PET-OMat-S+D3(BJ) (machine-learned potential) predicts that Li3SbS4 in I-42m has a mean atomic volume of 20.8 Å^3/atom. DFT (r2SCAN) gives Sc2HfZn in P4/mmm, #123 a heat of formation of -0.19 eV per atom. PET-OMAD-S (machine-learned potential) gives BaSrAu2P2 in P-3m1, #164 a heat of formation of -0.92 eV per atom. hybrid DFT (HSE06) predicts that Pt3RhCu2Al6 in I4mm (-1% biaxial strain in the (001) plane) has a mean atomic volume of 13.7 Å^3/atom. r2SCAN+SOC gives Ti2GaP in Cmcm a near-Fermi-level density of states (DOS, window half-width ≈ 0.2 eV) of 0.523 states/eV per atom. AM05 gives Ba3PtO4 in I4/mmm a mean atomic volume of 17.8 Å^3/atom. BEEF-vdW gives CaCdCu4O6 in Pmm2, #25 a mean atomic volume of 12.9 Å^3/atom. HSE03 predicts that Sc2InAlN4 in R-3m, #166 has a computed smallest direct gap of 3.177 eV. DFT (PBEsol) predicts that Tc2As3P5 in P1, #1 (on the lattice of Mn2As3P5) (remark: without LO-TO splitting) has a highest phonon wavenumber at q = 0 (without LO–TO splitting) of 539 cm⁻¹. DFT (PBEsol) predicts that Li2SrSnTeSe3 in Cm, #8 has a mean atomic volume of 26.2 Å^3/atom. HISS gives Cl in Cmce, #64 (at 2 GPa) a computed smallest direct gap of 5.087 eV. PET-OMat-S (machine-learned potential) gives Nb2Mo3 in R-3m a mean atomic volume of 16.7 Å^3/atom. DFT (PBEsol) gives CdLuAsS in R3m, #160 (on the lattice of CdInAsS) a computed VBM–CBM gap of 0.76 eV. Stillinger-Weber (force field) gives Hg4SSeTe2 in R3m, #160 a c44 of 15.23 GPa, a VRH Poisson's ratio of 0.350, an aggregate compressional wave velocity VP of 2.945 km/s, a vt (polycrystal) of 1.415 km/s and an elastic-constant Debye temperature TD of 152.5 K. DFT (PBEsol) gives TaIrSn in F-43m (remark: without LO-TO splitting) a highest phonon wavenumber at q = 0 (without LO–TO splitting) of 197 cm⁻¹. AM05 predicts that Pt7Ni in Fm-3m, #225 has a mean atomic volume of 14.4 Å^3/atom. DFT (PBEsol) gives HgF2 in Pnma (+3% uniaxial strain along [100], other dimensions held) an elastic strain energy of 4.560 meV/atom and a tension-positive uniaxial stress of 3.645 GPa. DFT (PBEsol) gives MoWC2 in P-1, #2 a mean atomic volume of 10.9 Å^3/atom. SevenNet-0+D3(BJ) (machine-learned potential) predicts that Zn4S2SeTe in Amm2 has a heat of formation of -0.66 eV per atom. DFT (PBEsol) predicts that NaLi2ScP2 in P-3m1, #164 has a GH of 40.41 GPa, an E_VRH of 89.81 GPa, a c11 of 130.7 GPa, a c12 of 25.30 GPa and a c13 of 16.34 GPa. hybrid DFT (HSE06) predicts that YZr2Rh in P4mm, #99 (remark: doubtful: it relaxed to a cell whose proportions differ from the given one's by over 8%) has a heat of formation of -0.46 eV per atom. r2SCAN+rVV10 gives Ni4AuCuSn2 in Amm2, #38 a computed VBM–CBM gap of 0.00 eV. PET-OMat-S (machine-learned potential) gives In3As2Sb in P3m1 a heat of formation of -0.17 eV per atom. MN15-L predicts that Ba3MgO in Pm-3m, #221 has a computed VBM–CBM gap of 0.00 eV.